Simulation summary

Task: estimate the transition-state theory on optB88-vdW//r2SCAN+rVV10 result for (cyclopentadienyl)tris(dimethylamido)hafnium adsorbed on chlorinated (-111) face of monoclinic-phase HfO2 with 2.3 singly coordinated and 6.9 bridging Cl ligands per nm² (1.31 nm² cell) (remark: not checked against measurements; includes the strain of a crowded layer).
Answer: Arrhenius activation energy for molecular desorption (250 °C) 0.83 eV, base-10 logarithm of the rate constant for desorption of the intact molecule in s⁻¹ at 150 °C 9.0, base-10 logarithm of the rate constant for desorption of the intact molecule in s⁻¹ at 250 °C 10.9, base-10 logarithm of the rate constant for desorption of the intact molecule in s⁻¹ at 350 °C 12.2 and base-10 logarithm of the rate constant for desorption of the intact molecule in s⁻¹ at 450 °C 13.1

Task: estimate the transition-state theory on rev-vdW-DF2//r2SCAN+rVV10 result for H2O adsorbed on a full inhibitor layer of trimethoxy(phenyl)silane (bound by SiPh(OMe)3 → SiC9H13O3* + ½ H2; 1.3 per nm²) on bare W(110) (1.48 nm² cell) (remark: r2SCAN+rVV10 missed its lab check on layers' densities and losses; includes a rearrangement of the surface; some of the layer's molecules broke further as it was packed).
Answer: Arrhenius activation energy for molecular desorption (250 °C) 0.69 eV, base-10 logarithm of the rate constant for desorption of the intact molecule in s⁻¹ at 150 °C 8.1, base-10 logarithm of the rate constant for desorption of the intact molecule in s⁻¹ at 250 °C 9.7, base-10 logarithm of the rate constant for desorption of the intact molecule in s⁻¹ at 350 °C 10.8 and base-10 logarithm of the rate constant for desorption of the intact molecule in s⁻¹ at 450 °C 11.5

Q: What does transition-state theory on HSE06-D3(BJ)//r2SCAN+rVV10 give for dicarbonyl(cyclopentadienyl)cobalt adsorbed on a full inhibitor layer of bis(dimethylamino)dimethylsilane (bound by SiMe2(NMe2)2 + H* → SiC4H12N* + C2H7N; 2.1 per nm²), less one molecule per cell, on a-SiO2 slab with 4.1 surface OH per nm² (1.45 nm² cell) (remark: not checked against measurements; one patch of a glass that a learned potential made; the reference layer relaxed to a lower form; the slab has a lower form; with estimated vibrations)?
A: The Arrhenius activation energy for molecular desorption (250 °C) is 0.58 eV, the base-10 logarithm of the rate constant for desorption of the intact molecule in s⁻¹ at 150 °C is 10.3, the base-10 logarithm of the rate constant for desorption of the intact molecule in s⁻¹ at 250 °C is 11.6 and the base-10 logarithm of the rate constant for desorption of the intact molecule in s⁻¹ at 350 °C is 12.5.

Q: What does transition-state theory on r2SCAN+rVV10 give for tetrakis(dimethylamido)hafnium adsorbed on a full inhibitor layer of aniline (bound by aniline → C6H6N* + ½ H2; 3.3 per nm²) on bare Ru(10-10) slab (0.92 nm² cell) (remark: not checked against measurements; crowded by its periodic images; r2SCAN+rVV10's magnetism here may be an artefact; with estimated vibrations)?
A: The Arrhenius activation energy for molecular desorption (250 °C) is 0.90 eV, the log10 of the frequency factor for molecular desorption in s⁻¹ at 250 °C is 19.1, the base-10 logarithm of the rate constant for desorption of the intact molecule in s⁻¹ at 150 °C is 8.4, the base-10 logarithm of the rate constant for desorption of the intact molecule in s⁻¹ at 250 °C is 10.4 and the base-10 logarithm of the rate constant for desorption of the intact molecule in s⁻¹ at 350 °C is 11.8.